interstitial O in amorphous In-Ga-Zn-O with an In:Ga:Zn atomic ratio of 5:1:3 (at a site where it rests at charge 0 as a peroxide ion, with O bonded to Ga at 2.03 Å, Zn at 2.14 Å, In at 2.37 Å, and O bonded to Zn at 2.13 Å, Zn at 2.21 Å, In at 2.31 Å) was studied in HSE (remark: a learned potential made the glass; not checked against measurements, and a related check on crystals missed; one site in one model), where its E(2-/0) - E_VBM equals 1.50 eV.

Within HSE, As(Hf) in monoclinic hafnia (M_tot = 1 μ_B at q = 0, M_tot = 0 μ_B at q = -1) (remark: one charge is never the lowest (negative U)) is found to have an E(-/0) - E_VBM of 1.88 eV and an E_CBM - E(-/0) of 3.84 eV.